Simulation summary

We ran rev-vdW-DF2//r2SCAN+rVV10 on the etch step F2(g) → F (on a further Si and a further Si) + F (on its neighbour Si), with the surface's Si-Si parted (the first reaction of F2 near the Si-Si dimer bond of (*Si)2(*SiF)SiF) on Si(100)-(2×1):F with one F on each dimer atom (1.18 nm^2 surface supercell) (remark: not checked against measurements) and found that its adsorption energy of the unreacted molecule (negative = exothermic) is -0.10 eV and its reaction energy from the separated reactants to the product is -6.41 eV. We ran RPBE//r2SCAN+rVV10 on the reaction O-Ru(EtCp)* + H2O → O-Ru(OH)* + EtCpH (co-reactant's ligand exchange; following O-H* + Ru(EtCp)(dmpd) → O-Ru(EtCp)* + Hdmpd; the grafted Ru is bonded to one O and one OH of the surface; dmpd = 2,4-dimethylpentadienyl) on α-cristobalite SiO2(101) with 4.9 single silanols per nm² (1.63 nm² cell) (remark: not checked against measurements) and found that its precursor-state adsorption energy before reaction (negative = bound) is -0.46 eV, its overall reaction energy, from separated reactants to separated products is 2.44 eV, its reaction energy from separated reactants to separated products, best site found is 2.53 eV, its reaction energy from separated reactants to adsorbed products, before desorption is 0.22 eV and its product desorption energy is 2.22 eV.